Crystal & Symmetry & Case & Theory & Remark & Result \\
\hline
KNaS2O7 & P-1 & - & r2SCAN meta-GGA & - & strongest infrared line 1248 cm-1; strongest infrared line's intensity 892 km/mol; total infrared intensity 4794 km/mol; highest polar longitudinal frequency 1354 cm-1 \\
Ca2CrNbO6 & P21/c & at 300 K & r²SCAN+U & - & frequency below which heat is carried (50%) 82 cm-1; frequency below which heat is carried (90%) 235 cm-1 \\
Pb2Bi2Te5 & P-3m1 & - & r²SCAN+rVV10 & - & mean phonon frequency (Pb) 67 cm-1; mean phonon frequency (Bi) 66 cm-1; mean phonon frequency (Te) 89 cm-1 \\
Ba3AgBiO6 & R-3c & - & r2SCAN meta-GGA & - & mean on site force constant (Ag) 50 N/m; mean on site force constant (Ba) 99 N/m; mean on site force constant (Bi) 446 N/m; mean on site force constant (O) 114 N/m \\
IrGa3 & P42/mnm & holes & r²SCAN + SOC & The undoped crystal's own electrons and holes change the coefficient by 10 μV/K or more up to 10²⁰ per cm³ at 300 K, up to 10²⁰ at 600 K and up to 10²¹ at 900 K, and the second set's often at heavier doping and lower temperature too. Those values, of which some even have their sign reversed, hang on the gap, and on giving electrons and holes the same relaxation time. HSE06 gives these bands no gap & Seebeck coefficient at 300 K (doping 1e+18 per cm³) 33 μV/K; Seebeck coefficient at 300 K (doping 1e+19 per cm³) 89 μV/K; Seebeck coefficient at 300 K (doping 1e+20 per cm³) 213 μV/K; Seebeck coefficient at 300 K (doping 1e+21 per cm³) 87 μV/K \\
BaZnS2 & Pnma & CB electrons & r²SCAN + SOC & - & highest power factor over relaxation time (300 K) 3.4 ×10¹⁰ W/(m K² s); highest power factor over relaxation time (600 K) 13 ×10¹⁰ W/(m K² s); highest power factor over relaxation time (900 K) 25 ×10¹⁰ W/(m K² s) \\
InAl2P3 & Cc & - & r2SCAN meta-GGA & signs depend on the cell's orientation & piezoelectric strain coefficient (d11) -0.2 pC/N; piezoelectric strain coefficient (d12) 0.2 pC/N; piezoelectric strain coefficient (d13) 0.1 pC/N; piezoelectric strain coefficient (d15) -0.2 pC/N; piezoelectric strain coefficient (d24) -0.4 pC/N; piezoelectric strain coefficient (d26) 0.4 pC/N \\
Rb2MnH5 & P4/mmm & - & r2SCAN meta-GGA & - & mean phonon frequency (Rb) 72 cm-1; mean phonon frequency (Mn) 166 cm-1; mean phonon frequency (H) 856 cm-1 \\
Er(SeO3)F & P21/c & at 300 K & r2SCAN meta-GGA & - & lattice thermal conductivity 2.9 W/(m K); isotopically pure lattice thermal conductivity 2.9 W/(m K); lattice thermal conductivity in 100 nm grains 2.2 W/(m K); lattice thermal diffusivity 1.2 mm²/s; isochoric heat capacity 2.49 MJ/(m³ K); heat capacity weighted anharmonic linewidth percent of frequency 2.2 \\
SrCaAl4O8 & Imm2 & - & r2SCAN meta-GGA & - & strongest infrared line 786 cm-1; strongest infrared line's intensity 1340 km/mol; total infrared intensity 8557 km/mol; highest polar longitudinal frequency 975 cm-1 \\
chalcopyrite MgSnSb2 & - & - & r²SCAN + SOC & The undoped crystal's own electrons and holes change the coefficient by 10 μV/K or more up to 10¹⁹ per cm³ at 900 K, and the second set's often at heavier doping and lower temperature too. Those values hang on the gap, and on giving electrons and holes the same relaxation time. r2SCAN usually makes a gap too narrow. HSE06 gives these bands a gap of 0.85 eV & undoped conductivity over relaxation time (600 K) 0.0059 ×10¹⁸ per Ω m s; undoped conductivity over relaxation time (900 K) 0.11 ×10¹⁸ per Ω m s \\
Cu2ZnSiTe2S2 & C2 & - & r²SCAN + SOC & The undoped crystal's own electrons and holes change the coefficient by 10 μV/K or more up to 10¹⁸ per cm³ at 900 K, and the second set's often at heavier doping and lower temperature too. Those values hang on the gap, and on giving electrons and holes the same relaxation time. r2SCAN usually makes a gap too narrow. HSE06 gives these bands a gap of 1.66 eV & undoped Seebeck coefficient (600 K) -568 μV/K; undoped Seebeck coefficient (900 K) -387 μV/K \\